Simulation summary

POF in No. 4, uniaxially strained by +1.2% along [001]
functional: HSE06+D3
effective mass of electrons: 1.31 mₑ